DFT results

crystal	space group	system	theory	electron affinity (EA) [eV]
CsSbF4	C2	(100) surface, 15.1 Å film	LDA	2.81